Computed values

| crystal | space group | theory | remark | energy relative to the composition-weighted average of Sc$_3$MnRu$_2$ and Hf$_3$MnRu$_2$ in their P4/mmm forms [meV per atom] |
|---|---|---|---|---|
| HfSc$_2$MnRu$_2$ | I4/mmm | r²SCAN | doubtful: it includes the strain energy of another functional's geometry | 10.27 |